Calculated properties

## Al₃GaTe₂SeS, free-standing 2D crystal
DFT (LDA) results
remark: doubtful: it includes the strain energy of another functional's geometry
mixing enthalpy ΔH_mix with respect to Al₄Te₂SeS and Ga₄Te₂SeS in the same 2D structure: 13.24 meV per atom